First-principles data

[DFT (r2SCAN)] ZnHfO3 (No. 148): net magnetic moment = 0.00 μB per atom
[HSEsol] Lu12Y11AgO24(O2)12 (No. 8) (remark: the magnetic order is undecided): net magnetic moment = 0.03 μB per atom